{"formula": "gas-phase reaction InH2(nPr) → InH2 + nPr", "xc": "a collision-limit estimate on ωB97M-V//PBE0-D3(BJ)", "remark": "not checked against measurements", "upper-limit estimate of log10(k_∞ / s⁻¹) at T = 200 °C": -9.5, "upper-limit estimate of log10(k_∞ / s⁻¹) at T = 300 °C": -4.6, "upper-limit estimate of log10(k_∞ / s⁻¹) at T = 400 °C": -1.2}
{"formula": "isolated slab with 6 metal-atom layers built from bulk antipolar Pbca ZrO₂ in the (100) orientation", "case": "ε_∥ = -1.5% (biaxial), both faces clean, (hkl) in the 10.1 × 5.3 × 5.1 Å setting", "xc": "r²SCAN+rVV10", "remark": "not checked against measurements; the k-mesh can miss a band edge", "mean electron affinity χ of the two faces, referenced to the bulk conduction band minimum [eV]": 3.27}
{"formula": "rearranged bare (010)-oriented beta-Ga₂O₃ surface after adsorbing 7.3 × 10¹⁴ H atoms/cm²", "case": "lateral cell area of 1.37 nm²", "xc": "r²SCAN+rVV10", "remark": "a rebuilt layer, which a real surface needn't reach", "mean Bader charge of added H bonded to 1 Ga [e]": -0.37, "⟨d(H–Ga)⟩ for added H bonded to 1 Ga [angstrom]": 1.539}
{"formula": "reaction Mo(PhMe)* → Mo(cyclo[C(CH2)CHCHCHCHCH])* + H* on Mo(110)", "xc": "rev-vdW-DF2", "remark": "this method puts whole depositions too far uphill", "ΔE_rxn (species adsorbed separately) [eV]": -0.74}
{"formula": "Si-terminated bare CoSi₂(111) surface (outermost trilayer Si-Co-Si)", "case": "Cl atom (in Cl3Zr; bonded to Zr) of reacted ZrCl4 (split into Cl3Zr (on Co and Si) and Cl (on Co and Si)), surface coverage 0.91 nm⁻²", "xc": "PBEsol ΔSCF on r²SCAN+rVV10 geometries", "remark": "its lab check passed, but had no case like this; other products may be lower", "BE(Cl 2p3/2) relative to the Fermi edge with single-line experimental calibration [eV]": 198.17}
{"formula": "Y/H co-substituted polar orthorhombic Hf₀.₅Zr₀.₅O₂, Y at 3.12% of the cation sublattice and H at 1.56% of the anion sublattice", "case": "zero stress, single Zr₁₆Hf₁₅YO₆₃H SQS, single domain, axis 1 ∥ long axis, axis 3 ∥ P (fluorite reference)", "xc": "r²SCAN", "remark": "not checked against measurements", "elastic tensor component C44 [GPa]": 89, "elastic tensor component C55 [GPa]": 85, "elastic tensor component C66 [GPa]": 124}
{"formula": "Cl-Si(100)(2×1) with one Si-Cl bond on each dimer atom", "case": "one impact of a neutral 50 eV Ar atom, incident at 75° from the normal, on a line that passes 0.97 Å from Cl 1.9 Å above the top and 0.70 Å from Cl 1.9 Å above the top, slab at 0 K, depths below the host's highest atom, negative above it", "xc": "r²SCAN molecular dynamics", "remark": "one trajectory, not a mean", "nearest-neighbor distance d_NN of the projectile at 0.8 fs [angstrom]": 3.72, "nearest-neighbor distance d_NN of the projectile at 5 fs [angstrom]": 3.42, "nearest-neighbor distance d_NN of the projectile at 9.2 fs [angstrom]": 3.21, "nearest-neighbor distance d_NN of the projectile at 13.4 fs [angstrom]": 3.14, "nearest-neighbor distance d_NN of the projectile at 17.6 fs [angstrom]": 3.19, "nearest-neighbor distance d_NN of the projectile at 21.7 fs [angstrom]": 3.16}
{"formula": "interstitial F at the metastable form of the coincidence interface of IrAl(110) with O-terminated α-quartz SiO2(0001)", "case": "one solute per 1.27 nm² of interface, lattice-matched at 10:6 surface cells with a 0° twist, mismatch strain of 1.4% and -0.6% taken up by SiO₂", "xc": "RPBE", "remark": "the same calculation in r2SCAN missed its lab check; an idealized interface, with no sites tried inside the SiO2; the partner has distorted; the clean interface may be only metastable; the conductor would break within itself first; the fracture surfaces are metastable; the bare oxygen-rich face may have a lower form", "change in ideal work of separation per segregant atom, Rice-Wang thermodynamic model, segregant on the IrAl fracture surface (negative if embrittling) [eV]": -1.72}
{"formula": "hydroxylated monoclinic HfO2(-111), with 2.3 terminal OH and 2.3 bridging OH per nm²", "case": "C atom (bonded to H and 2 C; one of 2 alike) of intact adsorbed pyrrole, coverage 0.76 per nm²", "xc": "PBEsol ΔSCF on r²SCAN+rVV10 geometries", "remark": "its lab check passed, but had no case like this", "C 1s BE (vs. E_vac of the adsorbate-free surface, one-point calibration to experiment) [eV]": 289.40}
{"formula": "an O vacancy near the interface of orthorhombic Hf0.5Zr0.5O2(100) on amorphous SiO2", "case": "1.8 Å into the amorphous SiO2 from interface 1, total charge 0, reaction: Si-Si + a free H atom → Si• + H-Si, or a bridge of H", "xc": "r²SCAN", "remark": "one path at one site in one model; an end point may not be fully relaxed; may include a change elsewhere in the stack; more than one step, with one saddle converged; the path dips below its end; only H's modes are counted; not checked against measurements", "zero-point energy correction to the forward activation energy, with hydrogen [eV]": -0.003, "zero-point energy of the transition state minus that of the reactant state, with deuterium [eV]": -0.002, "zero-point vibrational energy correction to the reverse activation barrier, ordinary hydrogen (¹H) [eV]": -0.190, "zero-point vibrational energy correction to the reverse activation barrier, deuterium isotope [eV]": -0.134, "ZPE correction to the reaction energy (H) [eV]": 0.186, "ZPE correction to ΔE_rxn with D in place of H [eV]": 0.132}
{"formula": "Si dangling bond (backed by two Si and one Ge) with added H near the interface of HfO2/SiO2 on Si0.5Ge0.5(001) strained to Si", "case": "0.6 Å into the Si₀.₅Ge₀.₅ from interface 4, lower (001) face of Si₀.₅Ge₀.₅ against SiO₂", "xc": "HISS", "remark": "one site in one model; a lower structure may be missing; the same calculation in HSE06 missed its lab check", "ΔE(passivation) with H₂ molecules as the source or sink of atoms, for ε_F at midgap in Si₀.₅Ge₀.₅ (negative values exothermic) [eV]": -1.12}
{"formula": "polar orthorhombic (Pca21) Hf0.5Zr0.5O2 with Al on 6.25% of the cation sites and compensating vacancies on 1.56% of the O sites", "case": "(001) film at +2% biaxial strain, one quasi-random Hf15Zr15Al2O63 cell, lowest unconstrained path found for polarization reversal in 32 formula units", "xc": "HSE06 on r²SCAN+rVV10 geometries", "calculated band-gap energy (at the transition state) [eV]": 5.03}
{"formula": "neutral V atom interacting with a neutral Ba atom in vacuum", "case": "state: lowest found, ratio: interaction energy / unscreened nuclear repulsion energy", "xc": "scalar-relativistic r²SCAN", "remark": "not checked against measurements; r2SCAN's free V atom has a configuration that isn't the lowest in CCSD(T)", "screening function at r = 1.6 Å": 0.00112, "screening function at r = 1.8 Å": 0.000471, "screening function at r = 2 Å": 0.000125, "screening function at r = 2.2 Å": -4.51e-05, "screening function at r = 2.4 Å": -0.000132}
{"formula": "gas-phase reaction Ge(OtBu)4 → Ge(OH)(OtBu)3 + Me2C=CH2", "xc": "r²SCAN-D4//PBE0-D3(BJ)", "remark": "not checked against measurements", "heat of reaction at 298 K (ΔH, negative if exothermic) [kJ/mol]": 66.7}
{"formula": "Si₃H₈ on the Ni/Si-terminated (111) surface of NiSi", "xc": "rev-vdW-DF2", "remark": "this method missed its lab check on binding energies; some starts fell apart, so it may be short-lived", "ΔG_ads (harmonic approximation, 200 °C, 10 Pa) [eV]": 0.63, "ΔG_ads (harmonic approximation, 300 °C, 10 Pa) [eV]": 0.87, "ΔG_ads (harmonic approximation, 400 °C, 10 Pa) [eV]": 1.12}
{"formula": "the gas-phase dissociative electron attachment e⁻ + GaMe2(iBu) → GaMe2⁻ + iBu", "xc": "ωB97M-V//ωB97X-D3(BJ)", "remark": "not checked against measurements", "0 K thermochemical threshold energy [eV]": 2.13}